DFT results

| Formula | Symmetry | Functional | dip position in the reflection spectrum [nm] | dip reflectivity R$_{dip}$ [%] |
|---|---|---|---|---|
| Cu$_{2}$SiTe$_{4}$ | I$\bar{4}$2m | r2SCAN+rVV10 | 640 | 13 |
| Ni$_{4}$Sr$_{2}$Sb$_{3}$As | P$\bar{4}$m2 | DFT (r2SCAN) | 440 | 30 |
| YbCd | Pm-3m | DFT (r2SCAN) | 530 | 46 |
| Os$_{4}$PrP$_{12}$ | Im$\bar{3}$ | DFT (r2SCAN) | 520 | 40 |
| SnAgPr | P6$_{3}$mc | DFT (r2SCAN) | 400 | 45 |
| La2CuGa3 | Pmm2 | DFT (r2SCAN) | 560 | 41 |
| Ga$_{3}$Ir$_{2}$Hf$_{3}$ | P$\bar{6}$2m | DFT (r2SCAN) | 400 | 48 |
| Th$_{6}$AsP$_{2}$S$_{3}$ | C2/m | DFT (r2SCAN) | 450 | 14 |
| MgTiRuIr | F-43m | DFT (r2SCAN) | 530 | 46 |
| PtHfSr | P4/nmm | DFT (r2SCAN) | 430 | 26 |
| Zn$_{17}$Sm$_{2}$ | R$\bar{3}$m | DFT (r2SCAN) | 550 | 58 |
| MgAg6Au5 | C2/m | DFT (r2SCAN) | 410 | 35 |
| BaPtAgBi2 | P4/nmm | r2SCAN+rVV10 | 650 | 39 |
| Rh$_{5}$MoMg$_{2}$B$_{2}$ | P4/mbm | DFT (r2SCAN) | 620 | 49 |
| Mg$_{6}$YLa$_{2}$ | P6/mmm | DFT (r2SCAN) | 690 | 65 |
| Ni4In3Ga2 | C2/m | DFT (r2SCAN) | 410 | 46 |
| AlMn$_{2}$C | P6$_{3}$/mmc | DFT (r2SCAN) | 690 | 48 |
| Co$_{4}$Cu$_{3}$CaO$_{12}$ | Im$\bar{3}$ | r2SCAN+U | 470 | 33 |
| cubic Laves phase Ir$_{2}$Th | - | DFT (r2SCAN) | 660 | 56 |
| AuPt$_{2}$Ba$_{2}$ | Immm | DFT (r2SCAN) | 480 | 39 |
| SnCu$_{4}$Ba$_{2}$Ge$_{3}$ | P$\bar{4}$m2 | DFT (r2SCAN) | 470 | 32 |
| BaSrF2 | R-3m | DFT (r2SCAN) | 470 | 19 |
| Ba3SrPd | Pm-3m | DFT (r2SCAN) | 480 | 31 |
| Sn$_{3}$RhRu$_{2}$Sc$_{3}$ | P$\bar{6}$2m | DFT (r2SCAN) | 740 | 39 |